First-principles data

## adsorbed SiCl₄ on iPr-amd-precovered (1.3 nm⁻²) Ni/Si-terminated NiSi(111), 1.54 nm² cell, iPr-amd: N,N'-diisopropylacetamidinate
rev-vdW-DF2 results
remark: this method missed its lab check on clean surfaces; the clean surface's cell may differ in width
ΔE_ads relative to the clean surface (positive = weaker adsorption): -0.06 eV

## atomic O adsorbed on Mo(110) precovered with 1.1 PhMe per nm², lateral cell area: 1.75 nm²
r2SCAN+rVV10//rev-vdW-DF2 results
remark: the same calculation in rev-vdW-DF2 missed its lab check on clean surfaces; the clean surface's cell may differ in width
ΔE_ads relative to the clean surface (positive = weaker adsorption): -0.01 eV

## SiBr4 adsorbed on Si-terminated Mo3Si(110) precovered with 11.8 Si per nm², 1.35 nm² cell
RPBE//rev-vdW-DF2 results
remark: the same calculation in rev-vdW-DF2 missed its lab check on clean surfaces; it binds differently on the clean surface
ΔE_ads relative to the clean surface (positive = weaker adsorption): -0.12 eV

## atomic H adsorbed on Ru(0001) precovered with 1.9 hfac per nm², 1.59 nm² cell, hfac: hexafluoroacetylacetonate
r2SCAN+rVV10//rev-vdW-DF2 results
remark: the same calculation in rev-vdW-DF2 missed its lab check on clean surfaces; the clean surface's cell may differ in width
ΔE_ads relative to the clean surface (positive = weaker adsorption): -0.06 eV

## H2 adsorbed on Ir(111) precovered with 7.8 Cl per nm², 1.03 nm² cell
r2SCAN+rVV10//rev-vdW-DF2 results
remark: the same calculation in rev-vdW-DF2 missed its lab check on clean surfaces; the search may have missed a lower arrangement of the layer; it binds differently on the clean surface
ΔE_ads relative to the clean surface (positive = weaker adsorption): -0.31 eV

## CH₂CH₂OH on Rh(111) with 2.5 Me-amd nm⁻² preadsorbed, 1.57 nm² cell, Me-amd: N,N'-dimethylacetamidinate
r2SCAN+rVV10//rev-vdW-DF2 results
remark: the same calculation in rev-vdW-DF2 missed its lab check on clean surfaces; the slab's lower magnetic state isn't used; the clean surface's cell may differ in width
ΔE_ads relative to the clean surface (positive = weaker adsorption): 0.10 eV

## TiCpCl3 adsorbed on Si-terminated C54-TiSi2(111) precovered with 3.3 (Cp) per nm², lateral cell area: 1.82 nm²
rev-vdW-DF2 results
remark: this method missed its lab check on clean surfaces; the clean surface's cell may differ in width
ΔE_ads relative to the clean surface (positive = weaker adsorption): -0.05 eV

## Si₃H₈* on Si-terminated NbSi₂(10-12) precovered by N(CH₃)₂* at 3.9 nm⁻², lateral cell area: 1.53 nm²
r2SCAN+rVV10//rev-vdW-DF2 results
remark: the same calculation in rev-vdW-DF2 missed its lab check on clean surfaces; an adsorbed state may be short-lived; it may split as it lands; it binds differently on the clean surface
ΔE_ads relative to the clean surface (positive = weaker adsorption): 1.15 eV